We ran vdW-DF-C09 on a (110)-oriented surface of BaCaZnAs2 [Cmc2_1, orthorhombic] (thickness t = 16.7 Å) and found that its E_vac − E_VBM is 2.43 eV. We ran TM on a (100)-oriented surface of SrSeO3 [Pnma, orthorhombic] (thickness t = 18.7 Å) and found that its E_vac − E_VBM is 5.62 eV.